Simulation summary

C6H8I2N2Ni (P2/c, #13); M06-2X; calculated energy gap: 6.3 eV
Sn2BiPSe5 (Cmc21); PET-OMAD-S (machine-learned potential); lowest zone-centre optic mode frequency (negative when imaginary): -101.3 cm-1
ordered Mg0.5Cd0.5Ni2Ga (Cmmm, #65); HSE06; density of states within about 0.2 eV of the Fermi energy: 0.420 states/eV per atom
IrO6Ru2 (P-3m1, #164); PBEsol+DMFT; largest long-lived d-shell local moment in the paramagnetic state: 0.100 Bohr magnetons; largest instantaneous d-shell magnetic moment: 1.275 Bohr magnetons; quasiparticle mass renormalization: 1.082
C4H20B4I2N2O6 (P-1), at 3 GPa; LDA (remark: doubtful); harmonic average of the effective mass of holes over crystal directions: 5.017 m_e
Mn3NiS6 (R-3); PBEsol; density of states within about 0.2 eV of the Fermi energy: 0.658 states/eV per atom; near-EF spin polarization: -27.57 %; maximum local spin moment: 2.410 Bohr magnetons
CsKGe2As2 (P3m1); PET-OMat-S+D3(BJ) (machine-learned potential) (remark: without LO-TO splitting); top zone-centre optical mode: 252 cm-1
Mg2Co2Si (P4/mbm), on the lattice of Mg2Co2Ge; SevenNet-l3i5 (machine-learned potential); elastic stiffness constant C44: 39.32 GPa; isotropic Poisson ratio (VRH): 0.337; vL (polycrystal): 5.449 km/s; isotropic aggregate VS: 2.705 km/s; elastic-constant Debye temperature TD: 366.6 K